[PBEsol] Mn10Ge3Si3 (space group P-62m, No. 189), neutral Mn monovacancy (V_Mn) (next to 3 Ge, 10 Mn and 2 Si), 32-atom cell: density of states within about 0.4 eV of the Fermi level = 0.916 states/eV per atom, spin polarisation near the Fermi level = 3.29 %, net spin moment of the cell = 38.78 μB, largest spin moment on one atom = 2.760 μB
[HISS] SnI2O6F2, Cl substituting for O (site 1 of 3) in a sheet, 1 in 18: calculated widest gap near the Fermi level = 2.367 eV, calculated gap between filled and empty levels = 2.367 eV, net spin moment of the cell = 1 μB, largest spin moment on one atom = 0.166 μB
[HSE06] cesium scandium manganese bromide CsScMnBr6 (space group P312, No. 149), (11-20) surface, 10.2 Å film: ionization potential = 6.96 eV
[PBEsol] strontium calcium telluride SrCaTe4 (space group P4/nbm, No. 125): formation energy = -1.09 eV per atom
[HSE12s] Hf-Zn-Ga compound Hf2Zn3Ga (space group Pmm2, No. 25), neutral Zn monovacancy (V_Zn) (next to 1 Ga and 2 Zn), 36-atom cell: density of states within about 0.4 eV of the Fermi level = 0.385 states/eV per atom
[r2SCAN] scandium telluride Sc2Te (space group C2/m, No. 12), (100) surface, 7.5 Å film (remark: doubtful: it includes the strain energy of another functional's geometry): surface energy = 0.62 J/m²
[MACE-MPA-0 (machine-learned potential)] zirconium titanium niobium nitride ZrTi2Nb2N5 (space group I4mm, No. 107), N-site As (As_N) (next to 5 Ti and 1 Zr), 1 in 25: substitution energy = 3.12 eV
[LDA] FeIr2Pt, (100) film, about 8 Å thick, with Mn for the outermost Fe: density of states within about 0.2 eV of the Fermi level = 1.062 states/eV per atom, spin polarisation near the Fermi level = 5.98 %, largest spin moment on one atom = 3.849 μB